Crystal & Case & Theory & Remark & BDE at 0 K [eV] \\
\hline
gas-phase dissociation TeMe2 → TeMe + CH3 & - & B2GP-PLYP-D3(BJ)//ωB97X-D3(BJ) & not checked against measurements & 2.14 \\
the gas-phase dissociation GeH2FCl → GeH2Cl + F & - & B2GP-PLYP-D3(BJ)//ωB97X-D3(BJ) & not checked against measurements & 5.38 \\
loss of NH$_{2}$ from WF$_{3}$(NH$_{2}$) to give WF$_{3}$ in the gas phase & - & PBE0-D3(BJ)//ωB97X-D3(BJ) & not checked against measurements; a ground state's spin is unsure & 3.55 \\
CF$_{2}$Br$_{2}$ → CF$_{2}$Br + Br (gas phase) & - & r2SCAN-D4//ωB97X-D3(BJ) & not checked against measurements & 2.64 \\
the gas-phase dissociation SnF3(OH) → SnF2(OH) + F & - & CCSD(T)//ωB97X-D3(BJ) & not checked against measurements & 4.76 \\
the gas-phase dissociation IrMe(CO)3 → IrMe(CO)2 + CO & - & r2SCAN-D4//ωB97X-D3(BJ) & not checked against measurements & 2.01 \\
BOF → BO + F (gas phase) & - & PBE0-D3(BJ)//ωB97X-D3(BJ) & not checked against measurements & 6.80 \\
gas-phase atomization of CrI to Cr + I & - & ωB97M-V//ωB97X-D3(BJ) & not checked against measurements; includes a large, rough spin-orbit shift & 2.64 \\
the gas-phase dissociation InH2 → InH + H & - & B2GP-PLYP-D3(BJ)//ωB97X-D3(BJ) & not checked against measurements & 1.30 \\
SiHFClBr → SiFClBr + H (gas phase) & - & B2GP-PLYP-D3(BJ)//ωB97X-D3(BJ) & not checked against measurements & 3.86 \\
the gas-phase dissociation BCl → B + Cl & - & CCSD(T)//ωB97X-D3(BJ) & not checked against measurements & 5.21 \\
RuCl3 + NH2 dissociation channel of the isolated RuCl3(NH2) molecule & - & B2GP-PLYP-D3(BJ)//ωB97X-D3(BJ) & not checked against measurements & 2.68 \\
loss of CF$_{3}$ from C$_{2}$F$_{5}$COF to give CF$_{2}$CFO in the gas phase & parent molecule: pentafluoropropionyl fluoride & ωB97M-V//ωB97X-D3(BJ) & not checked against measurements & 3.61 \\
gas-phase dissociation In(NEtMe)2 → In(NEtMe) + NEtMe & - & ωB97M-V//ωB97X-D3(BJ) & not checked against measurements & 0.62 \\
the gas-phase dissociation La(OMe) → La + OCH3 & - & CCSD(T)//ωB97X-D3(BJ) & not checked against measurements; spin-contaminated; an atom's spin-orbit lowering may be too small & 5.05 \\
gas-phase dissociation GaMe(NHMe) → GaMe + NHMe & - & CCSD(T)//ωB97X-D3(BJ) & not checked against measurements & 1.84 \\
gas-phase dissociation GeCl4(py) → GeCl4 + pyridine & py: pyridine & ωB97M-V//ωB97X-D3(BJ) & not checked against measurements & 0.15 \\
gas-phase dissociation Rh(iPr-amd)(CO)2 → Rh(iPr-amd)(CO) + CO & iPr-amd: N,N'-diisopropylacetamidinato & PBE0-D3(BJ)//ωB97X-D3(BJ) & not checked against measurements & 2.33 \\
Nb(SiH$_{3}$)F$_{4}$ → Nb(SiH$_{3}$)F$_{3}$ + F (gas phase) & - & B2GP-PLYP-D3(BJ)//ωB97X-D3(BJ) & not checked against measurements & 5.26 \\
the gas-phase dissociation ReO3H → ReO3 + H & - & CCSD(T)//ωB97X-D3(BJ) & not checked against measurements; some of this molecule's thresholds have a large triples correction & 3.47 \\
CoF(CO)$_{2}$ → Co(CO)$_{2}$ + F (gas phase) & - & CCSD(T)//ωB97X-D3(BJ) & not checked against measurements & 4.49 \\
SbOF$_{3}$ → SbF$_{3}$ + O (gas phase) & - & B2GP-PLYP-D3(BJ)//ωB97X-D3(BJ) & not checked against measurements & 1.89 \\
the gas-phase dissociation Ga(C5Me5)Me → GaMe + C5Me5 & - & ωB97M-V//ωB97X-D3(BJ) & not checked against measurements & 1.02 \\
gas-phase dissociation BMe2(OMe) → BMe(OMe) + CH3 & - & PBE0-D3(BJ)//ωB97X-D3(BJ) & not checked against measurements & 4.24 \\
gas-phase dissociation AlMe(PH3) → AlMe + PH3 & - & CCSD(T)//ωB97X-D3(BJ) & not checked against measurements & 0.09 \\
the gas-phase dissociation AlH2(nPr) → AlH2 + nPr & - & CCSD(T)//ωB97X-D3(BJ) & not checked against measurements & 3.29 \\
gas-phase dissociation Hf(OEt)3 → Hf(OEt)2 + OEt & - & r2SCAN-D4//ωB97X-D3(BJ) & not checked against measurements; a structure keeps a stray imaginary mode & 5.14 \\
loss of NH$_{2}$ from As(NH$_{2}$)$_{2}$ to give As(NH$_{2}$) in the gas phase & - & B2GP-PLYP-D3(BJ)//ωB97X-D3(BJ) & not checked against measurements; a ground state's spin is unsure & 2.79 \\
gas-phase dissociation EtC≡CEt → CH3CHCCCH2CH3 + H & parent molecule: 3-hexyne & B2GP-PLYP-D3(BJ)//ωB97X-D3(BJ) & not checked against measurements & 3.66 \\
the gas-phase dissociation SiMe2(NC4H8) → SiMe(NC4H8) + CH3 & ligand: pyrrolidino & r2SCAN-D4//ωB97X-D3(BJ) & not checked against measurements & 2.10 \\
TeOCl → TeO + Cl (gas phase) & - & r2SCAN-D4//ωB97X-D3(BJ) & not checked against measurements & 2.62 \\
the gas-phase dissociation Bi(OH)3 → Bi(OH)2 + OH & - & r2SCAN-D4//ωB97X-D3(BJ) & not checked against measurements & 3.33 \\